Formula	Case	Functional	Remark	Result
magnesium- and titanium-codoped wurtzite GaN, with 16.7% and 16.7% of cation sites occupied, respectively	(0001) film, -2% epitaxial strain, one Ga32Mg8Ti8N48 SQS supercell, single-domain state	DFT (LDA)	not checked against measurements	elastic constant C11 326 GPa; elastic constant C12 158 GPa; elastic constant C13 123 GPa; elastic constant C33 338 GPa; elastic constant C44 71 GPa
polar Pca2₁ ZrO2 containing Sr on 6.25% of cation sites together with compensating O-site vacancies on 3.12% of O sites	unstressed, one Zr30Sr2O62 special quasi-random structure, single-domain, long axis labelled 1, positive 3 along the polarization relative to the fluorite parent phase	DFT-PBEsol	not checked against measurements	elastic constant C11 327 GPa; elastic constant C22 327 GPa; elastic constant C33 332 GPa; elastic constant C23 112 GPa; elastic constant C13 108 GPa; elastic constant C12 132 GPa
polar orthorhombic ZrO2 (space group Pca2_1) with 12.5% of the cations replaced by Lu and 12.5% by Ta	unstressed, one Zr24Lu4Ta4O64 special quasi-random structure, single-domain, long axis labelled 1, positive 3 along the polarization relative to the fluorite parent phase	DFT (r2SCAN)	not checked against measurements	elastic constant C11 321 GPa; elastic constant C22 374 GPa; elastic constant C33 365 GPa; elastic constant C23 121 GPa; elastic constant C13 91 GPa; elastic constant C12 122 GPa
zinc- and titanium-codoped wurtzite GaN, with 8.33% and 8.33% of cation sites occupied, respectively	zero pressure, one Ga40Zn4Ti4N48 SQS, single-domain state	DFT (LDA)	not checked against measurements	elastic constant C11 340 GPa; elastic constant C12 142 GPa; elastic constant C13 110 GPa; elastic constant C33 361 GPa; elastic constant C44 86 GPa
Zn0.67Mg0.33O (wurtzite), Ca content 4.17% of cation sites	zero pressure, one Zn30Mg16Ca2O48 SQS, single-domain state	DFT-PBEsol	not checked against measurements	elastic constant C11 191 GPa; elastic constant C12 113 GPa; elastic constant C13 101 GPa; elastic constant C33 173 GPa; elastic constant C44 40 GPa
magnesium- and tantalum-codoped wurtzite AlN, with 25% and 12.5% of cation sites occupied, respectively	(0001) film, +3% epitaxial strain, one Al30Mg12Ta6N48 SQS supercell, single-domain state	DFT (r2SCAN)	not checked against measurements	elastic constant C11 272 GPa; elastic constant C12 101 GPa; elastic constant C13 111 GPa; elastic constant C33 139 GPa; elastic constant C44 111 GPa
wurtzite AlN with Be on 16.7% of the cation sites and Sn on 16.7% of the cation sites	stress-free, one quasi-random Al32Be8Sn8N48 cell, single domain	r2SCAN+rVV10	not checked against measurements	elastic constant C11 359 GPa; elastic constant C12 127 GPa; elastic constant C13 104 GPa; elastic constant C33 344 GPa; elastic constant C44 105 GPa
polar orthorhombic (Pca21) Hf0.5Zr0.5O2 with Gd on 6.25% of the cation sites and compensating vacancies on 1.56% of the O sites	(001) film at 0% biaxial strain, one quasi-random Hf15Zr15Gd2O63 cell, single domain, axis 1 the long one and 3 along the polarization as counted from fluorite	DFT (r2SCAN)	not checked against measurements	elastic constant C11 350 GPa; elastic constant C22 380 GPa; elastic constant C33 378 GPa; elastic constant C23 125 GPa; elastic constant C13 107 GPa; elastic constant C12 137 GPa
AlN (wurtzite), Sc content 33.3% of cation sites	(0001) film, -1% epitaxial strain, one Al32Sc16N48 SQS supercell, single-domain state	DFT (r2SCAN)	not checked against measurements	elastic constant C11 322 GPa; elastic constant C12 154 GPa; elastic constant C13 134 GPa; elastic constant C33 240 GPa; elastic constant C44 95 GPa
wurtzite GaN with Be on 8.33% of the cation sites and O on 8.33% of the anion sites	zero pressure, one Ga44Be4N44O4 SQS, single-domain state	r2SCAN+rVV10	not checked against measurements	elastic constant C11 320 GPa; elastic constant C12 112 GPa; elastic constant C13 88 GPa; elastic constant C33 393 GPa; elastic constant C44 92 GPa
polar Pca2₁ ZrO2 containing Gd on 6.25% of cation sites together with compensating O-site vacancies on 1.56% of O sites	single-domain (001) epitaxial film at +3% in-plane biaxial strain, single Zr30Gd2O63 SQS, 1 ∥ long axis, 3 ∥ polarization defined relative to the fluorite phase	DFT (LDA)	not checked against measurements	elastic constant C11 250 GPa; elastic constant C22 338 GPa; elastic constant C33 325 GPa; elastic constant C23 110 GPa; elastic constant C13 87 GPa; elastic constant C12 73 GPa
Pca2₁ ZrO2 with an uncompensated oxygen-vacancy concentration of 1.56% of the O sublattice	monodomain (111) film under +2% biaxial epitaxial strain, Zr32O63 cell, long axis along 1, polarization (relative to fluorite) along 3	DFT-PBEsol	not checked against measurements	elastic constant C11 302 GPa; elastic constant C22 351 GPa; elastic constant C33 341 GPa; elastic constant C23 109 GPa; elastic constant C13 85 GPa; elastic constant C12 110 GPa
polar Pca2₁ Hf0.75Zr0.25O2 containing Ba on 3.12% of cation sites together with compensating O-site vacancies on 1.56% of O sites	unstressed, one Hf23Zr8BaO63 special quasi-random structure, single-domain, long axis labelled 1, positive 3 along the polarization relative to the fluorite parent phase	DFT (LDA)	not checked against measurements	elastic constant C11 400 GPa; elastic constant C22 371 GPa; elastic constant C33 367 GPa; elastic constant C23 123 GPa; elastic constant C13 126 GPa; elastic constant C12 156 GPa
polar orthorhombic ZrO2 (space group Pca2_1) with 6.25% of the cations replaced by La and 3.12% of the anions replaced by F	unstressed, one Zr30La2O62F2 special quasi-random structure, single-domain, long axis labelled 1, positive 3 along the polarization relative to the fluorite parent phase	DFT (LDA)	not checked against measurements	elastic constant C11 365 GPa; elastic constant C22 379 GPa; elastic constant C33 363 GPa; elastic constant C23 139 GPa; elastic constant C13 126 GPa; elastic constant C12 158 GPa
GaN (wurtzite), Sc content 25% of cation sites	(0001) film, 0% epitaxial strain, one Ga36Sc12N48 SQS supercell, single-domain state	DFT (r2SCAN)	not checked against measurements	elastic constant C11 300 GPa; elastic constant C12 138 GPa; elastic constant C13 117 GPa; elastic constant C33 270 GPa; elastic constant C44 82 GPa
polar orthorhombic (Pca21) Hf0.5Zr0.5O2	single-domain (001) epitaxial film at +2% in-plane biaxial strain, single Hf16Zr16O64 SQS, 1 ∥ long axis, 3 ∥ polarization defined relative to the fluorite phase	DFT (LDA)	not checked against measurements	elastic constant C11 325 GPa; elastic constant C22 384 GPa; elastic constant C33 352 GPa; elastic constant C23 117 GPa; elastic constant C13 98 GPa; elastic constant C12 111 GPa